First-principles data

tetragonal platinum tetrafluoride (space group #109) | DFT (r2SCAN) | calculated band-gap energy: 1.78 eV
orthorhombic Ni2CoAgIn2 (space group #38) | MACE-MPA-0 (machine-learned potential) | enthalpy of formation: 0.15 eV/atom
tetragonal ditantalum silicide (space group #140), +1.6% uniaxial strain along [100] | hybrid DFT (HSE06) | calculated band-gap energy: 0.00 eV [lab value: unstrained Ta2Si (I4/mcm): band gap = 0 eV (metallic, no gap)]
tetragonal MnGa2 (space group #123) | DFT (PBEsol) | density of electronic states g(E) within roughly 0.2 eV on either side of the Fermi level: 0.466 states/eV per atom | Fermi velocity averaged over the Fermi surface: 3.900 10⁵ m/s | electron spin polarization in an energy window around E_F: -5.51 % | shear modulus (VRH average): 72.66 GPa | modulus of elasticity (Hill average): 179.6 GPa | single-crystal elastic constant C11: 244.6 GPa
trigonal RaSb2O6 (space group #162) | HSE06+BSE | lowest direct exciton binding energy: 0.646 eV | lowest optically allowed excitonic transition energy: 4.157 eV | refractive index at 589 nm including excitonic effects: 1.869
monoclinic PtTaF6 (space group #12) | r²SCAN+rVV10 | enthalpy of formation: -2.47 eV/atom
trigonal Ta2CrGe3C6 (space group #156), on the lattice of Ta2TiGe3C6 | MGGAC | density of electronic states g(E) within roughly 0.4 eV on either side of the Fermi level: 0.247 states/eV per atom | electron spin polarization in an energy window around E_F: -1.12 % | largest on-site spin moment: 2.554 μB
monoclinic silver carbonate, +2% uniaxial strain along [001] | DFT (r2SCAN) | electron band mass: 0.73 m₀
Np3Tl (space group Pm-3m) | HISS | calculated band-gap energy: 0.00 eV
hexagonal WTa3S8 (space group #187) | r²SCAN+rVV10 | volume: 19.3 Å³ per atom
orthorhombic RaAg2SiS4 (space group #23), +3.6% shear strain between [010] and [001] | DFT (r2SCAN) | directionally averaged hole effective mass (harmonic mean): 0.479 m₀ | E_strained − E_unstrained: 1.208 meV atom⁻¹ | shear stress τ: 0.456 GPa
rhombohedral WPd2Au (space group #166) | DFT (r2SCAN) | incompressibility: 200 GPa
hexagonal TaNb2WS8 (space group #187) | r²SCAN+rVV10 | density of electronic states g(E) within roughly 0.4 eV on either side of the Fermi level: 0.506 states/eV per atom
Sr3NiO (space group Pm-3m) | PET-OMat-S (machine-learned potential) | shear modulus (VRH average): 7.86 GPa | modulus of elasticity (Hill average): 21.91 GPa | single-crystal elastic constant C11: 35.43 GPa | single-crystal elastic constant C12: 33.85 GPa | single-crystal elastic constant C44: 22.56 GPa | ν (Hill average): 0.394
orthorhombic C2N2S (space group #61), +3% biaxial strain in the (100) plane | evGW0@r²SCAN | calculated minimum direct band gap: 7.599 eV
tetragonal Sc4NbGa3 (space group #139) | DFT (PBEsol) | density of electronic states g(E) within roughly 0.2 eV on either side of the Fermi level: 1.093 states/eV per atom